First-principles data

We ran r²SCAN + SOC on LaCo2Zn5 [Immm] and found that its magnetic anisotropy constant is 0.26 MJ/m³ and its magnetic anisotropy energy is 0.11 meV per magnetic atom.
We ran r²SCAN + SOC on Mn3Zr3S8 [R-3m] and found that its magnetic anisotropy constant is 0.0062 MJ/m³ and its magnetic anisotropy energy is 0.0038 meV per magnetic atom.
When tetragonal VFe$_2$Ni [P4/mmm] is calculated with r²SCAN + SOC, the magnetic anisotropy constant is 0.69 MJ/m³, the magnetic anisotropy energy is 0.067 meV per magnetic atom, the magnetic anisotropy field is 2.4 T, the magnetic hardness parameter is 1.30 and the bound on the energy product is 102 kJ/m³.
We ran r²SCAN + SOC on tetragonal MnPt$_6$Zn [P4/mmm] and found that its magnetic anisotropy constant is -1.53 MJ/m³.